| Compound | System | Theory | Remark | Transition-state Hf–N distance (reacting atoms) [Å] | Transition-state Hf–Cl distance (reacting atoms) [Å] | Transition-state Cl–Rh distance (reacting atoms) [Å] |
|---|---|---|---|---|---|---|
| Rh(111) (clean surface) | reaction [C5H14NSi]* + HfCl4 → Cl* + [C5H14NSi]HfCl3* at a full inhibitor layer of (dimethylamino)trimethylsilane (bound by SiMe3(NMe2) → SiC5H14N* + ½ H2; 2.0 per nm²), supercell area of 0.99 nm² | r²SCAN+rVV10 | r2SCAN+rVV10's magnetism here may be an artefact | 2.18 | 3.66 | 4.30 |